Calculated properties

compound & case & functional & remark & result \\
\hline
a Ga dangling bond (backed by three N) near the interface of SiO2 on GaN(1-100) & 0.6 Å into the GaN from interface 1 & TASK & one site in one model; shallow levels aren't counted & lowest-energy charge state with the Fermi level at the GaN valence band edge 1 e; charge state with the lowest formation energy for E$_F$ at the CBM of GaN 0.00 e \\
surface reaction MoOF$_4$(ads) + Al(ads) → MoOF$_3$(ads) + AlF(ads) on Mo(110) & - & r2SCAN+rVV10//rev-vdW-DF2 & this method puts whole depositions too far uphill & reaction energy relative to isolated adsorbed species, without coadsorbate interactions -1.19 eV \\
diamond cubic Si & Na–Zn complex (Na$_{\mathrm{i}}$–Zn$_{\mathrm{Si}}$), ground-state structure at each charge state q & r²SCAN & - & minimum principal component of the elastic dipole tensor, charge state -1, Fermi level at the valence band maximum (positive for expansion) 9.1 eV; P$_2$ (principal elastic dipole components ordered P$_1$ ≤ P$_2$ ≤ P$_3$, positive = expansive), q = -1, E$_F$ = E$_{VBM}$ 9.1 eV; largest principal value of the elastic dipole tensor in charge state -1 with the Fermi level at the VBM (positive for lattice expansion) 9.7 eV \\
reaction Al(CH3CH(CH2)CH3)3(g) + Rh(CH2CHCH2)(CO)2(g) → RhAl(s) + 3 CH3C(CH2)CH3(g) + 1/2 CH3CHCH2(g) + 1/2 CH2CCH2(g) + 2 CO(g) + 3/2 H2(g) & - & ωB97M(2) with measured sublimation enthalpies and rev-vdW-DF2's formation energy of the solid & the same calculation in ωB97M-V missed its lab check & Δ$_r$H(298 K) 1.01 eV \\
one HF molecule on free-standing graphene with a divacancy whose 4 rim atoms are replaced by O & in its physisorption well & r2SCAN+rVV10 & - & distance d$_{CM}$ along the surface normal from the sheet's mid-plane to the centre of mass 2.19 Å; radial distance of the mass center from the surface normal through the defect center 0.26 Å; angle between the line from the molecule's F to its H and the normal that points away from the sheet 164 degrees; molecular Bader charge -0.02 e; minimum molecule–sheet distance d(H_mol–O_sheet) 2.05 Å; F-H bond length in the molecule 0.939 Å \\
C$_2$H$_5$* → C$_2$H$_4$* + H* on Ir(111) & - & rev-vdW-DF2 & not checked against measurements & reaction energy relative to isolated adsorbed species, without coadsorbate interactions -0.31 eV \\
the reaction MoCl* → Mo* + Cl* on Si-terminated Mo5Si3(110) & - & r2SCAN+rVV10//rev-vdW-DF2 & this method puts whole depositions too far uphill & reaction energy relative to isolated adsorbed species, without coadsorbate interactions 0.63 eV \\
solid Hf(C8H13O3)2(OiPr)2 (C8H13O3 has SMILES CC([O-])=CC(=O)OC(C)(C)C) & crystalline molecular solid, C2/c symmetry, primitive-cell Z = 2 & rev-vdW-DF2 & this method missed its lab check on differences between like compounds; this functional's sublimation energies depend on the pseudopotentials & E$_{sub}$ (no ZPE or thermal corrections) 141.9 kJ mol⁻¹; solid-to-gas enthalpy change at 298 K 138.3 kJ mol⁻¹; energy required to separate the crystal into isolated molecules frozen at their crystal geometry 151.6 kJ mol⁻¹; intramolecular energy change on going from the crystal conformation to the relaxed gas-phase conformation -9.7 kJ mol⁻¹ \\
SiN(C(CH3)(NCH(CH3)2))(CH(CH3)2) adsorbed on Ni/Si-terminated NiSi(111) & - & rev-vdW-DF2 & - & minimum bond length from adsorbed-species nitrogen to surface silicon 1.87 Å; minimum Si-Si bond length between adsorbate and surface 2.34 Å; minimum bond length from adsorbed-species silicon to surface nickel 2.35 Å; maximum C–C bond distance in the adsorbate 1.53 Å; max. C-N bond length (adsorbate) 1.50 Å; length of the N–Si bond in the adsorbed state 1.83 Å \\
dangling bond on a silicon atom with two nitrogen and one oxygen nearest neighbors, in the vicinity of the Si$_2$N$_2$O/Si(001) interface & 3.4 Å into the amorphous Si2N2O from interface 2, total charge 0, reaction: Si-H + HF → Si-F + H2 & RPBE & one path at one site in one model; not checked against measurements & E$_a$,rev 2.02 eV \\
single Au adatom on α-cristobalite SiO2(101) with 4.9 single silanols per nm² & unreacted on the surface & GGA-PBEsol & the same calculation in r2SCAN+rVV10 missed its lab check & binding energy relative to the free atom (positive = bound) 0.45 eV \\
HfO$_2$ with the monoclinic P21/c structure and 6.25% cationic substitution by Si & ε$_{xx}$ = ε$_{yy}$ = -1% referred to the polar phase's (001) plane, this phase's own lowest-energy orientation, one SQS realization, Hf$_{30}$Si$_2$O$_{64}$ & r2SCAN+rVV10 & not checked against measurements; the monoclinic phase is strongly distorted & relative energy with respect to the ferroelectric Pca2_1 film -18.7 meV per formula unit \\
bare TiN(100) & phenylphosphonic acid adsorbed, 1.16 nm² cell, gas at 10 Pa & transition-state theory on optB88-vdW//r2SCAN+rVV10 & not checked against measurements & log10 of the equilibrium fractional coverage by the intact molecule at 250 °C, ignoring reactions 0.0 \\
theta-Al$_2$O$_3$ & H–Mg complex (H$_{\mathrm{i}}$–Mg$_{\mathrm{Al}}$), ground-state structure at each charge state q & DD-r2SCAN & not checked against measurements & lowest principal value of the force dipole tensor at defect charge q = 0 (positive when it dilates the crystal) 3.1 eV; median of the three elastic dipole tensor eigenvalues for the defect with charge 0 (positive when the crystal tends to expand) 10.3 eV; P$_1$ in the 0 charge state (elastic dipole principal values ordered P$_1$ ≥ P$_2$ ≥ P$_3$, positive for dilatation of the crystal) 12.3 eV \\
cleavage by aqueous OH⁻ of the Si–N bond in the hydrogen-rich nitride or polysilazane cluster model SiH$_3$-NHSiH$_3$ & microsolvated by 3 extra waters, 1 mol/L etchant, associative route & PBE0-D3(BJ)/SMD//B3LYP-D4 & this method missed its lab check; ωB97M-V's Si-N barriers are far below those from measured etch rates & ΔG‡ at 25 °C (maximum rise in G from the reactants or any prior minimum) 45.4 kJ mol⁻¹; log10 of the reaction rate per bond in 1/s from the Eyring equation at 25 °C with 1 M etchant 4.8 \\
hydroxylated (111)-oriented MgO slab with 13.1 bridged OH groups per nm² & intact adsorbed AlMe3, surface coverage 1.09 nm⁻² & r2SCAN on r2SCAN+rVV10 geometries & - & vacuum level with the adsorbate relative to that of the adsorbate-free surface 1.97 eV \\
Al$_{0.25}$Ga$_{0.75}$N with Si$_3$N$_4$ films on its polar faces & N atom (bonded to 3 Si at 1.71 to 1.83 Å; 6.3 Å from the defect's centre; 5.7 Å into the amorphous Si3N4 from the interface at the metal face (0001) of Al0.25Ga0.75N) at interstitial H (charge +1; 1.5 Å into the amorphous Si3N4 from the interface at the metal face (0001) of Al0.25Ga0.75N) in a stack & HSE & one small model of the interface & N IAO charge (ground state) -1.08 e \\
a free-standing (010) film of 6 cation layers cut from polar orthorhombic (Pca21) ZrO2 & polar axis c, with 3 H2O taken up on each face per 27 Å² cell & r2SCAN+rVV10 & this method missed its lab check & surface formation energy (mean of both faces, relative to the crystal and free H2O at 0 K) -0.5 J m⁻²; average adsorption energy E$_{ads}$ per H$_2$O molecule, referenced to the clean slab (negative if favourable) -1.469 eV \\
gas-phase oxidative addition of SiH$_4$ to MoI$_4$ to form MoH(SiH$_3$)I$_4$ & - & ωB97M-V//ωB97X-D3(BJ) & this method missed its lab check on transition metals' reaction enthalpies; a species has a lower, rearranged form & ΔH$_{rxn}$ at 298 K 157.3 kJ mol⁻¹; reaction Gibbs energy Δ$_r$G at 100 °C and 1 bar 209.9 kJ mol⁻¹; reaction Gibbs energy Δ$_r$G at 200 °C and 1 bar 223.6 kJ mol⁻¹; reaction Gibbs energy Δ$_r$G at 300 °C and 1 bar 237.0 kJ mol⁻¹; reaction Gibbs energy Δ$_r$G at 400 °C and 1 bar 250.1 kJ mol⁻¹ \\
wurtzite GaN & B dopant on a Ga site (B$_{\mathrm{Ga}}$), neutral charge state & PBEsol (partly with r2SCAN force constants) + T-matrix & not checked against measurements; from a small supercell, whose images affect the defect strongly & frequency of resonant phonon scattering 7.4 THz \\
single gas-phase pair of neutral He and N atoms & pair energy minus the sum of the isolated-atom energies, lowest state found & scalar-relativistic r2SCAN & not checked against measurements & interatomic potential at 1.2 Å 3.597 eV; interatomic potential at 1.3 Å 3.238 eV; interatomic potential at 1.4 Å 2.317 eV; interatomic potential at 1.5 Å 1.647 eV; interatomic potential at 1.6 Å 1.163 eV; interatomic potential at 1.8 Å 0.571 eV \\
amorphous HfO2 between TiN(001) electrodes with 5.2 more O per nm² & O atom (bonded to 1 Ti at 1.90 Å and 2 Hf at 1.98 to 2.38 Å; 3.0 Å from the defect's centre; 2.3 Å into the amorphous HfO2 from the electrode's outer plane) at interstitial Cl (2.3 Å into the amorphous HfO2 from the electrode's outer plane) in a stack & LAK ΔSCF on r2SCAN geometries & atoms' shifts narrowly missed their lab check; one small model of the interface; the stack has a lower, rebuilt form; includes a wider rearrangement of the stack; the oxide's binding energies are probably too high & O 1s binding energy relative to the Fermi level, calibrated to one measured line 529.67 eV \\
a 2-atom Ir cluster on 4H-SiC(0001), with one H on each top Si atom & lowest form found, including any reaction with the surface & GGA-PBEsol & the same calculation in r2SCAN+rVV10 missed its lab check; it reacts with the surface, and a lower structure may well be missing & −E$_{form}$ per atom of the adsorbed cluster, relative to isolated adatoms (positive = stable) 0.47 eV; energy per atom relative to the bulk metal 1.98 eV; binding energy per atom relative to free atoms (positive = bound) 6.39 eV \\
CH3N(CH3)CH2C(CH2)O adsorbed on Cu(111) & - & rev-vdW-DF2 & this method missed its lab check & formation energy w.r.t. CH$_4$(g) + H$_2$O(g) + NH$_3$(g) + H$_2$(g) 4.96 eV \\